| Crystal | System | Method | Remark | Result |
|---|---|---|---|---|
| P on Si's site with added H near the interface of SiO2 on the polar faces of 4H-SiC | 5.8 Å into the 4H-SiC from interface 1, the Si face, (0001), of 4H-SiC against SiO2 | HSE06 | one site in one model; the passivant doesn't stay bonded at the defect; not checked against measurements | passivation energy (negative if exothermic) relative to molecular H2, for EF at the 4H-SiC mid-gap 2.18 eV |
| near-interface Si dangling bond (three N neighbours) with an extra H, Si3N4 on polar-face Al0.25Ga0.75N | interface 2, Al0.25Ga0.75N (000-1) (N face)/amorphous Si3N4, d = 1.0 Å into the Si3N4 | r²SCAN | one site in one model; a lower structure may be missing; not checked against measurements | E_pass (vs. H2 molecules, EF at Al0.25Ga0.75N midgap, exothermic if negative) -0.53 eV |